Simulation summary

Formula & Space group & System & Method & Result \\
\hline
trigonal In$_{2}$F & P-3m1, trigonal & - & DFT (PBEsol) & second-order elastic constant C$_{13}$ 29.91 GPa; second-order elastic constant C$_{33}$ 81.36 GPa; second-order elastic constant C$_{44}$ 4.49 GPa; isotropic Poisson ratio (VRH) 0.410; polycrystalline longitudinal sound velocity 2.909 km/s; v$_{t}$ (polycrystal) 1.133 km/s \\
InAlP2 & P3m1 & - & r2SCAN meta-GGA & second-order elastic constant C$_{13}$ 39.57 GPa; second-order elastic constant C$_{33}$ 165.1 GPa; second-order elastic constant C$_{44}$ 33.77 GPa; isotropic Poisson ratio (VRH) 0.276; Vickers hardness H$_{V}$ from an empirical formula 6.228 GPa; polycrystalline longitudinal sound velocity 6.019 km/s \\
rhombohedral ordered Cd$_{0.2}$Zn$_{0.8}$S$_{0.2}$Se$_{0.8}$ & R3m, rhombohedral & - & DFT (PBE) & second-order elastic constant C$_{13}$ 36.13 GPa; second-order elastic constant C$_{33}$ 98.18 GPa; second-order elastic constant C$_{44}$ 16.51 GPa; isotropic Poisson ratio (VRH) 0.337; polycrystalline longitudinal sound velocity 4.065 km/s; v$_{t}$ (polycrystal) 2.017 km/s \\
rhombohedral Sc$_{2}$CN & R-3m, rhombohedral & - & DFT (PBE) & second-order elastic constant C$_{13}$ 102.3 GPa; second-order elastic constant C$_{33}$ 315.7 GPa; second-order elastic constant C$_{44}$ 114.8 GPa; isotropic Poisson ratio (VRH) 0.273; polycrystalline longitudinal sound velocity 8.660 km/s; v$_{t}$ (polycrystal) 4.840 km/s \\
rhombohedral ordered AlP$_{0.5}$As$_{0.5}$ & R3m, rhombohedral & - & DFT (PBEsol) & second-order elastic constant C$_{13}$ 42.20 GPa; second-order elastic constant C$_{33}$ 153.3 GPa; second-order elastic constant C$_{44}$ 37.42 GPa; isotropic Poisson ratio (VRH) 0.273; Vickers hardness H$_{V}$ from an empirical formula 6.415 GPa; polycrystalline longitudinal sound velocity 6.659 km/s \\
rhombohedral B$_{2}$NP & R3m, rhombohedral & - & GFN1-xTB (tight binding) & second-order elastic constant C$_{13}$ 94.00 GPa; second-order elastic constant C$_{33}$ 579.8 GPa; second-order elastic constant C$_{44}$ 161.2 GPa \\
trigonal ordered AlSe$_{0.625}$S$_{0.375}$ & P3m1, trigonal & - & PBE+D3(BJ) & second-order elastic constant C$_{13}$ 9.87 GPa; second-order elastic constant C$_{33}$ 35.53 GPa; second-order elastic constant C$_{44}$ 8.94 GPa \\
NbSe2 & P-3m1 & on the lattice of NbS2 & rev-vdW-DF2 & second-order elastic constant C$_{13}$ 57.08 GPa; second-order elastic constant C$_{33}$ 153.1 GPa; second-order elastic constant C$_{44}$ 54.50 GPa; isotropic Poisson ratio (VRH) 0.253 \\